Simulation summary

wurtzite ZnO [P63mc], Pt on Zn's site, charge -1, spin 1/2, about Cs symmetry, nucleus: Zn with 4 O at 1.95 to 2.02 Å, 3.73 Å from the atom with the most spin by r2SCAN on HSE06 geometries (remark: the isotropic part lacks core polarization) -> isotropic hyperfine coupling constant of ⁶⁷Zn 8.31 MHz, ⁶⁷Zn anisotropic hyperfine constant b (A∥ = a + 2b) 0.85 MHz